When a regular O atom (as a self-trapping site) near the interface of amorphous HfO2 on amorphous SiO2 (site with 1 Hf and 1 Si neighbors in amorphous HfO$_2$, 0.3 Å away from interface 1) is calculated with r2SCAN (remark: one site in one model; shallow levels aren't counted), the only stable charge state within the gap of amorphous HfO$_2$ is 0.00 e.